Calculated properties

According to HSE12s, germanium disulphide in Fdd2 (-1.6% [010] uniaxial strain) has a theoretical band gap of 3.61 eV. Experimentally, unstrained GeS2 (phase not stated) has a band gap of 3.4 eV.

At the DFT-HSE06 level, La2Cu in P-3m1 shows a density of states within about 0.2 eV of the Fermi level of 0.693 states/eV per atom, a shear modulus (Hill average) of 9.74 GPa, a Young's modulus (Hill average) of 26.49 GPa, an elastic constant C11 of 47.55 GPa, an elastic constant C12 of 22.93 GPa and an elastic constant C13 of 20.39 GPa.

At the PET-OMat-S (machine-learned potential) level, ordered Mg0.75Zn0.25O in Pmm2 (-1.5% (001) biaxial strain) shows an energy relative to the unstrained cell of 2.856 meV/atom and a mean in-plane stress, positive in tension of -2.695 GPa.

According to HSEsol, BaPtZn2Sn in I4mm has a volume of 22.7 Å³ per atom.

According to DFT (LDA), Sc2HfIr3 in P2/m has a density of states within about 0.4 eV of the Fermi level of 0.443 states/eV per atom.

According to DFT-HSE06, Ga2AlSb3 in P63mc has a theoretical band gap of 0.94 eV.

At the SevenNet-0 (machine-learned potential) level, MoPd4 in R-3m (-1.5% (0001) biaxial strain) shows a lowest optical phonon at the zone centre (negative if imaginary) of 45.25 cm⁻¹.

At the OFR2 level, Sc3VO6 in R3 shows a density of states within about 0.4 eV of the Fermi level of 0.386 states/eV per atom, a spin polarisation near the Fermi level of 100 % and a largest spin moment on one atom of 1.752 μB.